Simulation summary

Within LC-ωPBE-D3(BJ)/SMD//B3LYP-D4, the aqueous cleavage of the Si-O bond of Si(OSiH3)F2-OSiH3 (a cluster model of SiO2) by two HF (3 further explicit waters, etchant at 1 mol/L, its parts already together, associative path) (remark: this method missed its lab check) is found to have a Gibbs energy barrier at 25 °C (largest rise from the reactants or any minimum reached first) of 55.6 kJ/mol and a log10 of the Eyring rate per bond in s⁻¹ (25 °C, 1 mol/L of preassociated etchant) of 3.0. the aqueous cleavage of the Si-O bond of Si(OH)3-OSO2OH (a cluster model of SiO2 in sulfuric acid) by water (3 additional explicit water molecules, pure water, associative mechanism) was studied in ωB97M-V/SMD//B3LYP-D4 (remark: this method missed its lab check), where its Gibbs energy barrier at 25 °C (largest rise from the reactants or any minimum reached first) equals 37.5 kJ/mol and its log10 of the Eyring rate per bond in s⁻¹ (25 °C, in pure water) equals 6.2. Within PBE0-D3(BJ)/SMD//B3LYP-D4, the acidic hydrolysis of Si(NHSiH3)(OSiH3)(OH)-OSiH3 (a SiON cluster model) at the Si-O bond by H3O⁺ in aqueous solution (1 M etchant, 3 more waters treated explicitly, associative channel) (remark: this method missed its lab check) is found to have a Gibbs energy barrier at 25 °C (largest rise from the reactants or any minimum reached first) of 62.3 kJ/mol and a log10 of the Eyring rate per bond in s⁻¹ (25 °C, 1 mol/L of etchant) of 1.9. the aqueous cleavage of the Si-H bond of Si(BH3⁻)(SiH3)(OH)-H (a cluster model of silicon with boron) by HF (3 further explicit waters, etchant at 1 mol/L, an alternative to the lowest path found, dissociative path) was studied in r²SCAN-D4/SMD//B3LYP-D4 (remark: this method missed its lab check; rough, as a constrained structure stands in for a saddle), where its Gibbs energy barrier at 25 °C (largest rise from the reactants or any minimum reached first) equals 98.8 kJ/mol. the aqueous cleavage of the Si-N bond of Si(CH3)3-NHSiH3 (a cluster model of SiCN) by HF with H3O⁺ (3 further explicit waters, etchant at 1 mol/L, its parts already together, direct path with no adduct) was studied in PBE0-D3(BJ)/SMD//B3LYP-D4 (remark: this method missed its lab check; ωB97M-V's Si-N barriers are far below those from measured etch rates), where its Gibbs energy barrier at 25 °C (largest rise from the reactants or any minimum reached first) equals 36.0 kJ/mol and its log10 of the Eyring rate per bond in s⁻¹ (25 °C, 1 mol/L of preassociated etchant) equals 6.5. the reaction of OH⁻ with the cyclic SiF2O(SiH2O)2 cluster in water (strained SiO2 model, breaking the Si–O bond of SiF2-O) (1 M etchant, 3 more waters treated explicitly, associative channel) was studied in PBE0-D3(BJ)/SMD//B3LYP-D4 (remark: this method missed its lab check), where its Gibbs energy barrier at 25 °C (largest rise from the reactants or any minimum reached first) equals 34.5 kJ/mol and its log10 of the Eyring rate per bond in s⁻¹ (25 °C, 1 mol/L of etchant) equals 6.8. Within PBE0-D3(BJ)/SMD//B3LYP-D4, the aqueous cleavage of the Ge-O bond of GeF3-OSiH3 (a cluster model of SiGe's oxide) by HCl (3 further explicit waters, etchant at 1 mol/L, its parts already together, associative path) (remark: this method missed its lab check) is found to have a Gibbs energy barrier at 25 °C (largest rise from the reactants or any minimum reached first) of 34.3 kJ/mol and a log10 of the Eyring rate per bond in s⁻¹ (25 °C, 1 mol/L of preassociated etchant) of 6.8. Si-Si bond breaking by HO2⁻ in water via the O-O-preserving pathway for silicon modeled as a Si(OH)3-SiH3 cluster (1 M etchant, 3 more waters treated explicitly, associative channel) was studied in PBE0-D3(BJ)/SMD//B3LYP-D4 (remark: this method missed its lab check), where its Gibbs energy barrier at 25 °C (largest rise from the reactants or any minimum reached first) equals 54.2 kJ/mol and its log10 of the Eyring rate per bond in s⁻¹ (25 °C, 1 mol/L of etchant) equals 3.3. the breaking of the Mo-O bond in a cluster model of MoO3, MoO2(OH)-OMoO2OH, on reaction with OH⁻ in the aqueous phase (3 extra explicit H2O, [etchant] = 1 M, hydrolysis pathway) was studied in LC-ωPBE-D3(BJ)/SMD//B3LYP-D4 (remark: this method missed its lab check; the metal has fewer neighbors than in many solids, so may react far more easily than its film; the metal may hold too few waters; ωB97M-V's barriers on metals are below measured ones; forms with a further bridge, which can be much lower, were left out), where its Gibbs energy barrier at 25 °C (largest rise from the reactants or any minimum reached first) equals 26.0 kJ/mol and its log10 of the Eyring rate per bond in s⁻¹ (25 °C, 1 mol/L of etchant) equals 8.2. the aqueous oxidation of the Si-Si bond of Si(OH)3-SiH3 (a cluster model of silicon) by peracetic acid with HF (multi-step oxidation pathway, 3 extra explicit waters, 1 mol L⁻¹ pre-associated etchant) was studied in PBE0-D3(BJ)/SMD//B3LYP-D4 (remark: this method missed its lab check), where its Gibbs energy barrier at 25 °C (largest rise from the reactants or any minimum reached first) equals 68.3 kJ/mol and its log10 of the Eyring rate per bond in s⁻¹ (25 °C, 1 mol/L of preassociated etchant) equals 0.8. H2SO4 attack on cluster-modeled low-k organosilicate (Si(OSiH3)2(CH3)-OSiH3) in water with Si-O bond rupture (3 extra explicit H2O, [preassociated etchant] = 1 M, associative mechanism) was studied in r²SCAN-D4/SMD//B3LYP-D4 (remark: this method missed its lab check), where its Gibbs energy barrier at 25 °C (largest rise from the reactants or any minimum reached first) equals 87.8 kJ/mol and its log10 of the Eyring rate per bond in s⁻¹ (25 °C, 1 mol/L of preassociated etchant) equals -2.6. the oxidative attack of H2O2 on the Ge–Ge bond of the SiGe model cluster Ge(GeH3)(SiH3)(OH)-GeH3 in aqueous solution (3 extra explicit H2O, [etchant] = 1 M, multistep oxidation pathway) was studied in r²SCAN-D4/SMD//B3LYP-D4 (remark: this method missed its lab check; ωB97M-V's barriers for Ge and SiGe are far above those from measured etch rates), where its Gibbs energy barrier at 25 °C (largest rise from the reactants or any minimum reached first) equals 104.0 kJ/mol and its log10 of the Eyring rate per bond in s⁻¹ (25 °C, 1 mol/L of etchant) equals -5.4. the Si–N bond-breaking reaction between HF and Si(OH)3-NHSi(OH)3 (silicon nitride in the cluster approximation) under aqueous conditions (1 M etchant, 3 more waters treated explicitly, associative channel) was studied in ωB97M-V/SMD//B3LYP-D4 (remark: this method missed its lab check; ωB97M-V's Si-N barriers are far below those from measured etch rates), where its Gibbs energy barrier at 25 °C (largest rise from the reactants or any minimum reached first) equals 42.0 kJ/mol, its log10 of the Eyring rate per bond in s⁻¹ (25 °C, 1 mol/L of etchant) equals 5.4 and its log10 of the second-order Eyring rate constant per bond in L mol⁻¹ s⁻¹ (25 °C, dilute limit) equals 5.4. HCl-induced splitting of GaCl2(H2O)-SbH2 (GaSb model cluster) at its Ga–Sb bond under aqueous conditions (reactants plus 3 explicit H2O, preformed etchant complex conc. 1 M, incoming group attaches to the metal first) was studied in LC-ωPBE-D3(BJ)/SMD//B3LYP-D4 (remark: this method missed its lab check; the metal has fewer neighbors than in many solids, so may react far more easily than its film; the metal may hold too few waters; ωB97M-V's barriers on metals are below measured ones), where its Gibbs energy barrier at 25 °C (largest rise from the reactants or any minimum reached first) equals 54.8 kJ/mol and its log10 of the Eyring rate per bond in s⁻¹ (25 °C, 1 mol/L of preassociated etchant) equals 3.2. the rupture of the Si–N linkage upon OH⁻ attack on Si(NH2)2F–NHSiH3 (a molecular model of silicon nitride) in aqueous media (1 M etchant, 3 more waters treated explicitly, associative channel) was studied in PBE0-D3(BJ)/SMD//B3LYP-D4 (remark: this method missed its lab check; ωB97M-V's Si-N barriers are far below those from measured etch rates), where its Gibbs energy barrier at 25 °C (largest rise from the reactants or any minimum reached first) equals 53.9 kJ/mol and its log10 of the Eyring rate per bond in s⁻¹ (25 °C, 1 mol/L of etchant) equals 3.4. HF-induced splitting of SiH(SiH3)2-GeH3 (SiGe model cluster) at its Si–Ge bond under aqueous conditions (1 M etchant, 3 more waters treated explicitly, associative channel) was studied in ωB97M-V/SMD//B3LYP-D4 (remark: this method missed its lab check; ωB97M-V's barriers for Ge and SiGe are far above those from measured etch rates), where its Gibbs energy barrier at 25 °C (largest rise from the reactants or any minimum reached first) equals 106.1 kJ/mol, its log10 of the Eyring rate per bond in s⁻¹ (25 °C, 1 mol/L of etchant) equals -5.8 and its log10 of the second-order Eyring rate constant per bond in L mol⁻¹ s⁻¹ (25 °C, dilute limit) equals -5.8.